First-principles data

Crystal & Case & Theory & Remark & Result \\
\hline
clean (110) surface of tungsten & reaction AlCl3 → AlCl2* + Cl* at a full inhibitor layer of aniline (bound by aniline → C6H6N* + ½ H2; 2.7 per nm²), less one molecule per cell,, 1.48 nm² cell, gas at 10 Pa & transition-state theory on optB88-vdW//r2SCAN+rVV10 & not checked against measurements; the product can fall back, so it assumes a further step that takes 1 s; with estimated vibrations & log10(net TOF / s⁻¹) at 150 °C, without competing reactions -0.9; log10(net TOF / s⁻¹) at 250 °C, without competing reactions -0.7; log10(net TOF / s⁻¹) at 350 °C, without competing reactions -0.6 \\
clean (110) surface of molybdenum & reaction C2H5O* → C2H5* + O* at a full inhibitor layer of ethanol (bound by EtOH → C2H5O* + ½ H2; 5.9 per nm²), 1.54 nm² cell & transition-state theory on optB88-vdW//r2SCAN+rVV10 & r2SCAN+rVV10 missed its lab check on layers' densities and losses; the products may lie far above their lowest places; the reference surface relaxed to a lower form; the top and products are at different molecules of the layer; with estimated vibrations & log10 of the reverse rate constant in s⁻¹ at 250 °C -0.6 \\
bare TiN(100) slab & reaction C5H7N2* + H2 → IMe + H* at a full inhibitor layer of 1,3-dimethylimidazol-2-ylidene (bound by IMe → C5H7N2* + ½ H2; 3.4 per nm²), 1.78 nm² cell, gas at 10 Pa & transition-state theory on r2SCAN+rVV10 & this method missed its lab check on layers' densities and losses & Arrhenius activation energy for product desorption into the gas phase at 250 °C 1.66 eV; log10 of the pre-exponential factor for product desorption in s⁻¹ at 250 °C 19.2; log10 of the desorption rate constant of the gaseous product in s⁻¹ at 250 °C 3.2 \\
amorphous Si3N4 with 4.3 NH2 and 4.3 NH per nm², carrying the product of N-H* + MoCp2H2 → N-MoH2(C5H5)* + CpH & reaction MoH2(C5H5)* + H2 → MoH3(C5H5)* + H* (with that H on an atom that held the fragment), 1.16 nm² cell & rev-vdW-DF2//r2SCAN+rVV10 & not checked against measurements; its edge-sharing tetrahedra may be unusually reactive; one patch of a glass that a learned potential made; the slab has a lower form & apparent barrier (transition state vs. separated reactants) 0.57 eV; reaction energy with the products still adsorbed, referenced to the separated reactants -0.03 eV \\
amorphous MoO3 with 4.1 OH per nm² (a model of molybdenum's native oxide) & reaction O-H* + HfCl4 → O-HfCl3* + HCl at a full inhibitor layer of bis(dimethylamino)dimethylsilane (bound by SiMe2(NMe2)2 + H* → SiC4H12N* + C2H7N; 2.0 per nm²), less one molecule per cell,, 1.46 nm² cell & r2SCAN+rVV10 & not checked against measurements; one patch of a glass that a learned potential made & reaction energy with the products still adsorbed, referenced to the separated reactants -0.77 eV; reaction energy from the separated reactants to the separated products -0.37 eV \\
OH-terminated amorphous HfO$_{2}$ (6.7 OH nm⁻²) & reaction Hf(NMe2)4 → HfC8H24N4(H)* (in which the surface's O-H bond parts, with what it took from the surface in brackets; Hf(NMe2)4 = tetrakis(dimethylamido)hafnium) at a full inhibitor layer of 1-octanethiol (bound by OctSH + OH* → C8H17S* + H2O; 4.2 per nm²), less one molecule per cell,, 1.19 nm² cell & r2SCAN+rVV10 & not checked against measurements; one patch of a glass that a learned potential made & reaction energy with the products still adsorbed, referenced to the separated reactants -1.62 eV \\
hydroxylated m-ZrO$_{2}$($\bar{1}$11) with 4.5 bridging OH/nm² & reaction [C4H8O]H* + MoCl5 → [C4H8O]MoCl4* + HCl at a full inhibitor layer of butanal (bound by butanal + H* → C4H9O*; 3.0 per nm²), less one molecule per cell,, 1.33 nm² cell, gas at 10 Pa & transition-state theory on r2SCAN+rVV10 & not checked against measurements; other bonds change too; with estimated vibrations & log10(A / s⁻¹) for the reaction from the adsorbed state at 400 °C 13.2; log10(k/s⁻¹) from the adsorbed state at 400 °C 9.3 \\
bare Cu(100) & reaction Ru(EtCp)2 → C14H17Ru* + H* (by C-H scission; Ru(EtCp)2 = bis(ethylcyclopentadienyl)ruthenium) at a full inhibitor layer of aniline (bound by aniline → C6H6N* + ½ H2; 3.9 per nm²), less one molecule per cell,, 1.01 nm² cell & r2SCAN+rVV10 & not checked against measurements; the inhibitors move aside, over an unknown barrier & apparent barrier (transition state vs. separated reactants) 0.67 eV; change in transition-state energy on inhibition, inhibited minus uninhibited, most favourable site on each surface 0.80 eV; reaction energy with the products still adsorbed, referenced to the separated reactants -0.12 eV \\
pristine amorphous Al$_{2}$O$_{3}$ & reaction HfCl4 → HfCl3* + Cl* at a full inhibitor layer of aniline (bound by aniline → C6H6N* + H*; 2.7 per nm²), less one molecule per cell,, 1.11 nm² cell & r2SCAN+rVV10 & not checked against measurements; one patch of a glass that a learned potential made & apparent barrier (transition state vs. separated reactants) -0.83 eV; E$_{TS}$ − E$_{IS}$, with the adsorbed state as initial state (IS) 0.98 eV; change in transition-state energy on inhibition, inhibited minus uninhibited, most favourable site on each surface 1.79 eV; reaction energy with the products still adsorbed, referenced to the separated reactants -1.79 eV \\
bare Ru(0001) & reaction C4H11OSi* → CH2* + C3H9OSi* at a full inhibitor layer of methoxytrimethylsilane (bound by SiMe3(OMe) → SiC4H11O* + ½ H2; 2.5 per nm²), 1.57 nm² cell & r2SCAN+rVV10 & this method missed its lab check on layers' densities and losses; an unconfirmed saddle; some of the layer's molecules broke further as it was packed & reaction barrier 0.18 eV \\
α-cristobalite SiO2(101) with 4.9 NH2 per nm² & (cyclopentadienyl)tris(dimethylamido)hafnium adsorbed, 1.63 nm² cell & transition-state theory on rev-vdW-DF2//r2SCAN+rVV10 & not checked against measurements; the slab has a lower form; the surface is metastable, as it has a lower form & activation energy for molecular desorption from the Arrhenius equation at 250 °C 0.65 eV; log10[k$_{des}$,mol (s⁻¹)] at 150 °C 11.1; log10[k$_{des}$,mol (s⁻¹)] at 250 °C 12.6 \\
clean c-TaN(100), distorted & reaction MoOCl4 → MoOCl3* + Cl*, 1.54 nm² cell, gas at 10 Pa & transition-state theory on rev-vdW-DF2//r2SCAN+rVV10 & this method missed its lab check on sticking probabilities; a bond of the adsorbed molecule is much longer than in the gas; a structure isn't fully relaxed; its electronic state is in doubt; other bonds change too; the ideal slab's distortion is peculiar to this cell & log10(net TOF / s⁻¹) at 150 °C, without competing reactions 4.2; log10(net TOF / s⁻¹) at 250 °C, without competing reactions 4.1; log10(net TOF / s⁻¹) at 350 °C, without competing reactions 3.8; log10(net TOF / s⁻¹) at 450 °C, without competing reactions 3.4 \\
hydroxyl-covered hexagonal La$_{2}$O$_{3}$(0001) (OH coverage 10.0 nm⁻²) & reaction HfCl4 → HfCl3* + Cl* at a full inhibitor layer of aniline (bound by aniline + OH* → C6H6N* + H2O; 3.3 per nm²), 1.20 nm² cell & rev-vdW-DF2//r2SCAN+rVV10 & not checked against measurements; from a constrained structure, not a true saddle; other bonds change too; the slab has a lower form; the surface has many forms, and lower ones may exist; the top may be a constrained point on the way into the layer & apparent barrier (transition state vs. separated reactants) 0.19 eV; change in transition-state energy on inhibition, inhibited minus uninhibited, most favourable site on each surface 2.92 eV \\
a-WO$_{3}$ surface (4.1 OH nm⁻²) representing the native oxide of tungsten & reaction C4H10O3P* + H2O → BuPO3H2 + OH* at a full inhibitor layer of butylphosphonic acid (bound by BuPO3H2 + OH* → PC4H10O3* + H2O; 1.4 per nm²), 1.46 nm² cell & optB88-vdW//r2SCAN+rVV10 & r2SCAN+rVV10 missed its lab check on layers' densities and losses; an approximate top, which may be no true saddle; an unconfirmed saddle; one patch of a glass that a learned potential made & E$_{TS}$ − E$_{IS}$, with the adsorbed state as initial state (IS) 1.88 eV; apparent barrier (transition state vs. separated reactants) 1.24 eV \\
pristine RuO$_{2}$(110) against an amorphous HfO$_{2}$ surface carrying 6.7 OH groups per nm² & initial uptake of tetrakis(dimethylamido)hafnium with no inhibitor, precursor at 10 Pa & transition-state theory on r2SCAN+rVV10 (no better than guessing on published processes) & this method missed its lab check on sticking probabilities; first steps on ideal surfaces, not a film's selectivity; one patch of a glass that a learned potential made; this approach missed its lab check on selectivity; uptake on RuO2(110) may be too high & decimal log of the ratio of uptake rates on RuO$_{2}$(110) and on HfO$_{2}$ at 150 °C 0.0; decimal log of the ratio of uptake rates on RuO$_{2}$(110) and on HfO$_{2}$ at 250 °C 0.0; decimal log of the ratio of uptake rates on RuO$_{2}$(110) and on HfO$_{2}$ at 350 °C 0.0 \\
OH-terminated wurtzite ZnO(0001) with a bridging hydroxyl density of 5.6 nm⁻² & reaction O-H* + HfCl4 → O-HfCl3* + HCl at a full inhibitor layer of (dimethylamino)trimethylsilane (bound by SiMe3(NMe2) + H* → SiC3H9* + C2H7N; 2.8 per nm²), 1.44 nm² cell, gas at 10 Pa & transition-state theory on rev-vdW-DF2//r2SCAN+rVV10 & not checked against measurements; a surface atom is drawn up, over an unknown barrier; from a constrained structure, not a true saddle; other bonds change too; the polar slab has an unscreened field; the top may be a constrained point on the way into the layer; with estimated vibrations & log10(net TOF / s⁻¹) at 150 °C, without competing reactions -7.4; log10(net TOF / s⁻¹) at 250 °C, without competing reactions -6.1; log10(net TOF / s⁻¹) at 350 °C, without competing reactions -5.2 \\